compound; theory; mean electron effective mass [m_e]
akimotoite (MgSiO3); r²SCAN; 0.41